DFT results

We ran HSE06 on CaAl$_2$Se$_4$ [P4/nbm] and found that its calculated VBM–CBM gap is 3.46 eV.